## OH-terminated amorphous SiO2 (4.1 OH nm⁻²), reaction O-[C3H9Si]* + InMe3 → O-InMe2* + [C3H9Si]Me (InMe3 = trimethylindium) at a full inhibitor layer of (dimethylamino)trimethylsilane (bound by SiMe3(NMe2) + H* → SiC3H9* + C2H7N; 2.8 per nm²), 1.45 nm² supercell, gas pressure 10 Pa
transition-state theory on HSE06-D3(BJ)//r²SCAN+rVV10 results
remark: not checked against measurements; one patch of a glass that a learned potential made; the slab has a lower form; with estimated vibrations
log10 of the rate constant of the reaction from the adsorbed state in s⁻¹ (250 °C): -12.1

## OH-terminated amorphous HfO2 (6.7 OH nm⁻²), reaction Hf(NMe2)4 → HfC8H24N4(H)* (in which the surface's O-H bond parts, with what it took from the surface in brackets; Hf(NMe2)4 = tetrakis(dimethylamido)hafnium) at a full inhibitor layer of CF3COOH (bound by CF3COOH + OH* → C2O2F3* + H2O; 4.2 per nm²), less one molecule per cell,, 1.19 nm² supercell, gas pressure 10 Pa
transition-state theory on HSE06-D3(BJ)//r²SCAN+rVV10 results
remark: not checked against measurements; from a constrained structure, not a true saddle; one patch of a glass that a learned potential made; with estimated vibrations
log10 of the rate constant of the reaction from the adsorbed state in s⁻¹ (250 °C): 7.0

## a-Si3N4 surface bearing 4.3 NH2 groups and 4.3 NH groups per nm², reaction [C2H3O2]* + Hf(NO3)4 → NO3* + [C2H3O2]Hf(NO3)3 at a full inhibitor layer of acetic acid (bound by AcOH + NH2* → C2H3O2* + NH3; 4.3 per nm²), 1.16 nm² supercell, gas pressure 10 Pa
transition-state theory on HSE06-D3(BJ)//r²SCAN+rVV10 results
remark: not checked against measurements; from a constrained structure, not a true saddle; its edge-sharing tetrahedra may be unusually reactive; one patch of a glass that a learned potential made; the slab has a lower form; with estimated vibrations
log10 of the rate constant of the reaction from the adsorbed state in s⁻¹ (250 °C): -15.4

## OH-terminated amorphous Al2O3 (7.2 OH nm⁻²), reaction [C5H7O2]* + Mo(MeCp)(CO)2(NO) → [C5H7O2]Mo(MeCp)(CO)(NO)* + CO (Mo(MeCp)(CO)2(NO) = dicarbonyl(methylcyclopentadienyl)(nitrosyl)molybdenum) at a full inhibitor layer of acetylacetone (enol) (bound by Hacac + OH* → C5H7O2* + H2O; 3.6 per nm²), less one molecule per cell,, 1.11 nm² supercell, gas pressure 10 Pa
transition-state theory on optB88-vdW//r²SCAN+rVV10 results
remark: not checked against measurements; an unconfirmed saddle; one patch of a glass that a learned potential made; the slab has a lower form; with estimated vibrations
log10 of the rate constant of the reaction from the adsorbed state in s⁻¹ (250 °C): -12.5